Computed values

LAK on r2SCAN geometries predicts that an In atom (bonded to 5 O; 3.70 Å from the defect) at an O vacancy holding two H (charge 0; as two H on metals; the missing O was bonded to 3 Zn; nearest metals Zn at 1.6 Å, Zn at 2.1 Å, Zn at 2.3 Å, Zn at 3.1 Å and In at 3.7 Å) in a-InGaZnO4 obtained at a quenching rate of 270 K ps⁻¹ (remark: such values missed their lab check, which had only other elements; a learned potential made the glass) has a ¹¹⁵In quadrupole coupling C_Q (eQV_zz/h) of -151 MHz.